Computed values

1. CaCdF4 (P4/mmm): LDA (remark: doubtful: the cell and its end members may not have kept one structure) CaF$_{2}$–CdF$_{2}$ mixing energy (Fm$\bar{3}$m endmembers as reference) -5.682 meV/atom